Simulation summary

Calculations on CsSr2I5 (P21/c) with hybrid DFT (HSE06) yield a magnetic moment of 0.00 Bohr magnetons per atom.
With r²SCAN+rVV10, we obtain for Cd7Cs2Se10Sn (C2/c) a magnetic moment of 0.00 Bohr magnetons per atom.
Calculations on MgPb3S4 (P4/mmm) with DFT (r2SCAN) yield a magnetic moment of 0.00 Bohr magnetons per atom.
With hybrid DFT (HSE06), we obtain for KO5TaTi (Pnma) a magnetic moment of 0.00 Bohr magnetons per atom.
With DFT (r2SCAN), we obtain for Al5MoRu6 (Immm) a magnetic moment of 0.00 Bohr magnetons per atom.
Calculations on AuI (Cmcm) with r²SCAN+D4 yield a magnetic moment of 0.00 Bohr magnetons per atom.
Calculations on AlSi2C4P (I-42m) with hybrid DFT (HSE06) yield a magnetic moment of 0.00 Bohr magnetons per atom.
With DFT (r2SCAN), we obtain for F20Mg7Zn3 (Pmn21) a magnetic moment of 0.00 Bohr magnetons per atom.